The H-H pair (Hᵢ–Hᵢ) in beta-Ga₂O₃ [C2/m] (q = 0, point group Cs) was studied in RPBE at r²SCAN's lattice (remark: the structure may be metastable in r2SCAN), where its bond length r(H–H) in the defect center equals 0.741 Å.
Interstitial H next to interstitial H in 4H-SiC [P63mc] (4H polytype, charge 0, C3v symmetry) was studied in RPBE at r²SCAN's lattice, where its bond length r(H–H) in the defect center equals 0.759 Å.